Calculations on P21/c Hf₀.₅Zr₀.₅O₂ with 3.12% of the cations replaced by Mg, charge-balanced by O vacancies at 1.56% site concentration (lattice-matched to the polar phase's (001) plane under -1% biaxial strain, own minimum-energy orientation, cation disorder from a single Zr₁₆Hf₁₅MgO₆₃ SQS) with DFT (LDA) (remark: not checked against measurements) yield a direction-averaged clamped-strain static permittivity of 17.6, a static permittivity normal to the film at fixed strain, with its long axis along the film's normal and its twofold axis in the film's plane of 15.0, an orientationally averaged ε_∞ of 5.09, an ε_min^S (static, smallest principal value) of 14.7, an intermediate principal value of the clamped static dielectric tensor of 18.6 and a highest principal static relative permittivity at constant strain of 19.6. Calculations on an isolated pair of neutral Cd and Ba atoms (lowest electronic state found, head-on collision, by centre-of-mass energy) with scalar-relativistic Hartree-Fock (remark: not checked against measurements) yield a minimum internuclear distance at a collision energy of 1 eV of 2.940 Å, a minimum internuclear distance at a collision energy of 3 eV of 2.473 Å, a minimum internuclear distance at a collision energy of 10 eV of 1.987 Å, a minimum internuclear distance at a collision energy of 30 eV of 1.610 Å, a minimum internuclear distance at a collision energy of 100 eV of 1.266 Å and a minimum internuclear distance at a collision energy of 300 eV of 1.003 Å.